First-principles data

DFT-r2SCAN gives AuSr2P in R3m (using the Ba2AuP cell parameters) an electron effective mass of 0.47 mₑ.
DFT-HSE06 predicts that Ti2Al2WRu3 in P4mm has a lowest ω_opt(Γ) (< 0 if imaginary) of 87.09 cm⁻¹.